Simulation summary

Ba2TiVS6 [P-3m1], -0.75% biaxial strain in the (11-20) plane; DFT (LDA); ε⊥ (normal to the (11-20) plane): 0.550 %
Fe2Co3Ni [No. 156], +3% (11-20) biaxial strain; DFT-PBE; ε⊥ (normal to the (11-20) plane): -2.156 %
ordered Si0.5Sn0.5 [No. 156], +1% (11-20) biaxial strain; DFT-PBEsol; ε⊥ (normal to the (11-20) plane): -0.743 %
Hf4C3N [R-3m], +2.4% biaxial strain in the (11-20) plane; DFT-PBEsol; ε⊥ (normal to the (11-20) plane): -1.112 %
CaPt5 [P6/mmm], -2% biaxial strain in the (11-20) plane; DFT-PBEsol; ε⊥ (normal to the (11-20) plane): 2.155 %
PdCo5 [P-6m2], -2.4% biaxial strain in the (11-20) plane; DFT-PBE; ε⊥ (normal to the (11-20) plane): 2.408 %
WMoPt3Al7 [P312], -3% biaxial strain in the (11-20) plane; DFT (r2SCAN); ε⊥ (normal to the (11-20) plane): 3.421 %
ZrCo6Ge6 [No. 191], +1.6% (11-20) biaxial strain; DFT (LDA); ε⊥ (normal to the (11-20) plane): -1.070 %
NiAs-type molybdenum mononitride, -1.5% (11-20) biaxial strain; DFT-PBE; ε⊥ (normal to the (11-20) plane): 1.181 %
ordered BaZr0.5Ti0.5S3 [No. 164], -2.4% (11-20) biaxial strain; DFT-PBEsol; ε⊥ (normal to the (11-20) plane): 1.496 %
tantalum mononitride (TaN) [No. 194], -1.5% (11-20) biaxial strain; DFT (r2SCAN); ε⊥ (normal to the (11-20) plane): 0.993 %
Y2ZnO4 [No. 160], -4.5% (11-20) biaxial strain; DFT-PBE; ε⊥ (normal to the (11-20) plane): 5.232 %
alpha-germanium(IV) nitride, +1.5% (11-20) biaxial strain; DFT-PBEsol; ε⊥ (normal to the (11-20) plane): -1.093 %
CoZnTe2 [P3m1], -1.5% biaxial strain in the (11-20) plane; DFT-PBE; ε⊥ (normal to the (11-20) plane): 1.359 %
ZrWC [No. 156], -2.25% (11-20) biaxial strain; DFT (r2SCAN); ε⊥ (normal to the (11-20) plane): 1.742 %
InGaAlN3 [No. 156], +0.75% (11-20) biaxial strain; DFT-PBE; ε⊥ (normal to the (11-20) plane): -0.386 %